| Formula | Case | Method | Remark | Difference of the Se 3d binding energy from that of gaseous H2Se (the solid's counted from the valence band maximum of amorphous Si3N4, and the gas's from the vacuum level) [eV] |
|---|---|---|---|---|
| SiO2/Si3N4 | added Se atom (bonded to 2 Si at 2.19 to 2.23 Å with an angle of 98°; 5.6 Å into the amorphous Si3N4 from the interface) at an N dangling bond (backed by two Si) with Se in place of the N (charge 0; 5.6 Å into the amorphous Si3N4 from the interface) in a stack | HSE06 ΔSCF | atoms' shifts narrowly missed their lab check; one small model of the interface | -9.51 |